{"formula": "AlB2-type VB2", "sg": "P6/mmm", "xc": "DFT-PBEsol", "incompressibility [GPa]": 300, "lab value": "bulk modulus = 322 GPa"}
{"formula": "KYSe2", "sg": "R-3m", "xc": "DFT-PBEsol", "incompressibility [GPa]": 39}
{"formula": "MoCoAgCu", "sg": "F-43m", "xc": "EAM (force field)", "incompressibility [GPa]": 138}
{"formula": "cubic PbF2", "xc": "DFT-PBEsol", "incompressibility [GPa]": 77, "lab value": "bulk modulus = 63 GPa (cubic, 296 K, adiabatic)"}
{"formula": "TiTaIr2", "sg": "P4/mmm", "xc": "DFT-PBEsol", "incompressibility [GPa]": 276}
{"formula": "K2IBr", "sg": "P4/mmm", "xc": "DFT-PBEsol", "incompressibility [GPa]": 13}
{"formula": "Re3Os", "sg": "Pm-3n", "xc": "DFT-PBEsol", "incompressibility [GPa]": 389}
{"formula": "Zn2STe", "sg": "P3m1", "case": "-3% biaxial strain in the (0001) plane", "xc": "DFT-PBEsol", "incompressibility [GPa]": 72}